First-principles data

## zinc blende SiGe, W_i center, chemically ordered alloy, total spin moment of 1 μ_B in the +1 charge state and 0 μ_B in the 0 charge state
hybrid DFT (HSE06) results
remark: such values missed their lab check
reorganization energy in charge state +1, from the optimized geometry of charge state 0: 0.09 eV
Huang–Rhys factor in charge state +1, starting from the geometry of charge state 0: 5.6
ħω_eff, charge state q = +1, along the +1/0 configuration coordinate: 16 meV
reorganization energy in charge state 0, from the optimized geometry of charge state +1: 0.09 eV
Huang–Rhys factor in charge state 0, starting from the geometry of charge state +1: 5.1
ħω_eff, charge state q = 0, along the +1/0 configuration coordinate: 19 meV

## intermediate in the aqueous oxidation of the Si-Ge bond of SiH(GeH3)(SiH3)-GeH3 (a cluster model of SiGe) by HO2⁻, 3 further explicit waters, etchant at 1 mol/L, multistep oxidation; at this point: adduct
B3LYP-D4/C-PCM results
Si–Ge(leaving group) distance: 2.406 Å
Si-O bond length (entering group): 1.881 Å
angle subtended at the central atom by the added group and the leaving group: 87 °